Simulation summary

transition-state theory on rev-vdW-DF2//r2SCAN+rVV10 run on F-covered α-quartz SiO2(0001) at 9.7 F nm⁻², etch step (*O)2SiF2 + Cl2(g) → (*O)SiClF2 + *OCl (Cl2 breaking the Si-O back bond), 1.44 nm² cell (remark: r2SCAN+rVV10 missed its lab check on barriers; a lower path may exist) finished: log10 of the pseudo-first-order rate constant in s⁻¹ per free site, from the gas at 1 Torr and 25 °C = -38.3, log10 of the pseudo-first-order rate constant in s⁻¹ per free site, from the gas at 1 Torr and 250 °C = -21.0, log10 of the pseudo-first-order rate constant in s⁻¹ per free site, from the gas at 1 Torr and 600 °C = -11.7, log10 of the rate constant (s⁻¹) from the adsorbed state at 25 °C = -30.8, log10 of the rate constant (s⁻¹) from the adsorbed state at 250 °C = -12.8
transition-state theory on rev-vdW-DF2//r2SCAN+rVV10 run on H-terminated Ge(111) (one H per surface Ge atom), etch step (*Ge)SiH2Cl + H2O(g) → *GeH + SiH2Cl(OH)(g) (H2O breaking the last Si-Ge back bond), 1.25 nm² cell (remark: r2SCAN+rVV10 missed its lab check on barriers) finished: common logarithm of the rate in s⁻¹ per empty site for crossing the barrier from the gas at 1 Torr and 25 °C = -13.9, common logarithm of the rate in s⁻¹ per empty site for crossing the barrier from the gas at 1 Torr and 250 °C = -7.3, common logarithm of the rate in s⁻¹ per empty site for crossing the barrier from the gas at 1 Torr and 600 °C = -3.7, log10 of the rate constant in s⁻¹ for reaction from the adsorbed state at 25 °C = -7.2